- (111) surface of aluminum, initially bare, with 3.6 fluorine atoms added per square nanometer, recoil ejection of AlF from the surface, outward-normal kick to the whole AlF group incl. shared ligands, 8 Al-Al and 1 F-Al bonds to the surface, Al 3.72 Å below the highest atom, 0.83 nm² cell, 0 K, single trajectory at 4.942 eV recoil: r²SCAN molecular dynamics kinetic energy of the AlF along the normal (at 155.97 fs) 0.25 eV, kinetic energy of the AlF along the normal (at 208.27 fs) 0.20 eV